First-principles data

Calculations on the (11-20) Pt3Cu4 surface in R3m (film thickness 4.0 Å) with HISS yield a work function of 4.80 eV. With B3LYP, we obtain for AgIn3Sb2Te2 in P-4m2 a calculated widest gap near the Fermi level of 0.388 eV and a calculated gap between filled and empty levels of 0.388 eV. Calculations on a (10-11) thin film of Pt2PdIn4 (roughly 7 angstroms thick, using the ordered phase's crystallographic axes) with hybrid DFT (HSE06) (remark: doubtful) yield a density of states within about 0.2 eV of the Fermi level of 0.366 states/eV per atom. With DD-RSH-CAM, we obtain for Mg substituting for In in InAl3PAs3 in Pmm2 (1 in 4) (remark: doubtful: the moment doesn't fit the electron count, so bands are partly filled on this k-mesh) a calculated widest gap near the Fermi level of 1.471 eV, a calculated gap between filled and empty levels of 0.000 eV, a net spin moment of the cell of 0.750 μB and a largest spin moment on one atom of 0.120 μB. Calculations on a neutral As vacancy defect (site 3 of 3) in Al7P2As5 in Imm2 (periodic cell with 28 atoms) with hybrid DFT (HSE06) yield a mean outward shift of the defect site's first shell of neighbours of -0.228 Å and a largest shift of a host atom of 0.579 Å. With DFT-PBEsol, we obtain for the neutral N interstitial in TiAgAl2 in I-4m2 (periodic cell with 36 atoms) a density of states within about 0.4 eV of the Fermi level of 0.740 states/eV per atom. Calculations on Ga substituting for Si in SrAuSi in P-6m2 (1 in 8) with MACE-MPA-0 (machine-learned potential) yield a substitution energy of -0.05 eV. Calculations on a neutral As-on-Al antisite (site 1 of 5) in GaAl5As5Sb in P3m1 (periodic cell with 48 atoms) with DFT (r2SCAN) yield a net spin moment of the cell of 0.000 μB and a largest spin moment on one atom of 0.000 μB. With DFT (r2SCAN), we obtain for the (010) Ca2YAu2AgIn3 surface in Amm2 (film thickness 6.8 Å) a density of states within about 0.2 eV of the Fermi level of 0.725 states/eV per atom. With WC, we obtain for the (110) surface of Cd4S3Se in Pmn21 (10.9 Å film) an electron affinity of 4.44 eV. With hybrid DFT (HSE06), we obtain for Au substituting for Zn in TiZnIn2 in P4/mmm (1 of 8 replaced) a density of states within about 0.4 eV of the Fermi level of 0.282 states/eV per atom. With DFT (r2SCAN), we obtain for a neutral As vacancy defect (site 1 of 2) in Al5As4Sb in Imm2 (periodic cell with 30 atoms) a net spin moment of the cell of 1 μB and a largest spin moment on one atom of 0.108 μB. Calculations on HgIn2PbI4 in C2/m with DFT-PBEsol yield a formation energy of -0.58 eV per atom. Calculations on Hf4C3N in P4/mmm with PET-MAD-S 1.6 (machine-learned potential) yield an elastic constant C44 of 151.5 GPa, a Poisson's ratio (Hill average) of 0.191, a longitudinal speed of sound in a polycrystal of 5.925 km/s, a transverse speed of sound in a polycrystal of 3.661 km/s and an elastic Debye temperature of 521.1 K. Calculations on a (110) film of Au4Si (about 8 Å thick, with Ag for the outermost Au) with MS-PBEl yield a work function of 3.78 eV. With r²SCAN+D3(BJ), we obtain for YNb2O6 in C2/m a density of states within about 0.2 eV of the Fermi level of 0.449 states/eV per atom. With DFT (r2SCAN), we obtain for Cs2BaI4 in C2/m a hole mass (harmonic mean over directions) of 1.011 m_e. Calculations on SrIn2N2 in P6_3/mmc with DFT-PBEsol yield a mean electron effective mass of 0.07 electron masses. Calculations on Sn substituting for Si in Ti3SiN2 in P6_3/mmc (1 of 8 replaced) with DFT (r2SCAN) yield a lattice constant a of 2.979 Å, a lattice constant c of 17.90 Å, a mean distance from the doped site to its 12 nearest neighbours of 2.867 Å and a change in volume per atom of 1.408 %. Calculations on BaY3Ru in P6_3/mmc with DFT (r2SCAN) yield a volume of 33.9 Å³ per atom. Calculations on a neutral Rh-on-Ge antisite (site 1 of 3) in MgLa2Rh3Ge4 in P-4m2 (periodic cell with 30 atoms) with optB88-vdW yield a density of states within about 0.4 eV of the Fermi level of 0.643 states/eV per atom. Calculations on CdCoC2O6 in R-3 with DFT (r2SCAN) yield a largest spin moment on one atom of 2.668 μB. With hybrid DFT (HSE06), we obtain for the (010) orthorhombic MnNiGe surface (film thickness 7.3 Å) a calculated band gap of 0.00 eV. Calculations on the (110) Ti3FeN surface in Cmcm (film thickness 11.4 Å) with DFT (LDA) (remark: doubtful: it includes the strain energy of another functional's geometry) yield a surface energy of 2.63 J/m². Calculations on the (100) surface of Au4Cu4In in I4/m (4.0 Å film) with hybrid DFT (HSE06) (remark: doubtful) yield a density of states within about 0.2 eV of the Fermi level of 0.256 states/eV per atom. With DFT (r2SCAN), we obtain for Ba6Pt2Au in P-31m a lattice constant a of 8.025 Å, a lattice constant c of 7.676 Å, a density of 5.473 g/cm³, a mean distance to the nearest neighbour of 3.146 Å and a shortest distance between two atoms of 3.131 Å. With DFT-PBEsol, we obtain for LiCdInTeSe2 in P1 a mean electron effective mass of 0.13 electron masses. With BEEF-vdW, we obtain for a (001) thin film of Ti3SiC (roughly 12 angstroms thick, using the ordered phase's crystallographic axes) a density of states within about 0.2 eV of the Fermi level of 0.859 states/eV per atom. With PET-OMat-S (machine-learned potential), we obtain for a neutral Mn vacancy defect in a sheet of MnSnS4 (vs. pure elements, 36 atoms/cell) a formation energy of 5.46 eV. Calculations on Ba2CoNiGa4 in P-1 with DFT (LDA) yield a density of states within about 0.4 eV of the Fermi level of 0.691 states/eV per atom. Calculations on the (10-11) Ta3Nb4Co6 surface in R-3m (film thickness 12.6 Å) with DFT-PBEsol yield a work function of 4.23 eV. Calculations on the (100) surface of MgPtPd4 in Cmmm (7.8 Å film) with r²SCAN+SOC yield a work function of 4.70 eV.